Calculated properties

Compound; Case; Functional; Remark; Log10 of the rate constant of the reaction from the adsorbed state in s⁻¹ (250 °C)
non-crystalline SiO2 with 4.1 surface OH groups per square nanometer; "reaction O-H* + RuCpEt(CO)2 → O-Ru(C5H5)(CO)2* + C2H6 (RuCpEt(CO)2 = dicarbonyl(cyclopentadienyl)(ethyl)ruthenium) at a full inhibitor layer of acetic acid (bound by AcOH + OH* → C2H3O2* + H2O; 3.4 per nm²), less one molecule per cell,, 1.45 nm² cell, gas at 10 Pa"; transition-state theory on ωB97M-V//r2SCAN+rVV10; "not checked against measurements; one patch of a glass that a learned potential made; the slab has a lower form; with estimated vibrations"; -2.1
bare tungsten(110); "reaction Hf(NMe2)4 → Hf(NMe2)3* + NMe2* (Hf(NMe2)4 = tetrakis(dimethylamido)hafnium) at a full inhibitor layer of phenol (bound by phenol → C6H5O* + ½ H2; 2.7 per nm²), 1.48 nm² cell, gas at 10 Pa"; transition-state theory on rev-vdW-DF2//r2SCAN+rVV10; "not checked against measurements; with estimated vibrations"; -5.2
amorphous HfO2 with 6.7 OH per nm² on which Mo(cht)(CO)3 has adsorbed as Mo(cht)(CO)2* with release of CO; reaction Mo(cht)(CO)2* + H2 → Mo(cht)(CO)(H2)* + CO (with further changes of bonds), 1.19 nm² cell, gas at 10 Pa; transition-state theory on HSE06-D3(BJ)//r2SCAN+rVV10; "not checked against measurements; a higher saddle may lie on the way; a lower path may exist; one patch of a glass that a learned potential made; the precursor's own reaction is doubtful; the reference surface relaxed to a lower form; the surface rearranged as it relaxed; with estimated vibrations"; -13.0
amorphous MoO3, OH coverage 4.1 nm⁻² (native MoOx model); "reaction O-H* + Ru(EtCp)2 → O-Ru(EtCp)* + EtCpH (Ru(EtCp)2 = bis(ethylcyclopentadienyl)ruthenium) at a full inhibitor layer of 3-hexyne (bound by hexyne + H* → C6H11*; 2.7 per nm²), less one molecule per cell,, 1.46 nm² cell, gas at 10 Pa"; transition-state theory on optB88-vdW//r2SCAN+rVV10; "not checked against measurements; an unconfirmed saddle; one patch of a glass that a learned potential made; with estimated vibrations"; -5.0